At the transition-state theory on PBEsol level, the Mo monomer on Ru(0001) with a quarter of the first-layer atoms replaced by Mg (remark: not checked against measurements; the added element's arrangement is assumed) shows a single-path hopping rate in the most favorable direction at 25 °C of 1.6e-29 s⁻¹, a single-path hopping rate in the most favorable direction at 100 °C of 3.4e-21 s⁻¹, a single-path hopping rate in the most favorable direction at 250 °C of 1.1e-11 s⁻¹ and a single-path hopping rate in the most favorable direction at 400 °C of 1.9e-06 s⁻¹.

According to transition-state theory on RPBE with r2SCAN+rVV10's prefactor, a single Mo adatom on Cu(111) with Al in a quarter of its top layer (remark: not checked against measurements; the added element's arrangement is assumed; only a scale, as the barrier is under 3 kT) has a single-path hopping rate in the most favorable direction at 25 °C of 1.7e+11 s⁻¹, a single-path hopping rate in the most favorable direction at 100 °C of 2.5e+11 s⁻¹, a single-path hopping rate in the most favorable direction at 250 °C of 4e+11 s⁻¹ and a single-path hopping rate in the most favorable direction at 400 °C of 5.2e+11 s⁻¹.